Simulation summary

crystal & case & method & remark & O 1s binding energy relative to the average for oxygen in the defect-free film [eV] \\
\hline
low-density a-InGaZnO$_4$ model with ρ = 5.53 g·cm⁻³ & O atom (neighbours Ga at 1.90 Å (which has 4 O), Ga at 1.95 Å (4 O), Zn at 2.09 Å (4 O), In at 2.31 Å (4 O); 2.86 Å from the defect) at an O vacancy (charge +2; the missing O was bonded to 1 In and 2 Ga; nearest metals In at 2.1 Å, Ga at 2.6 Å, Ga at 2.6 Å, In at 3.3 Å and Zn at 3.4 Å) & LAK ΔSCF on r²SCAN geometries & not checked against measurements; a learned potential made the glass; without the cell's charged background, about 0.2 eV higher per unit of positive charge & 1.44 \\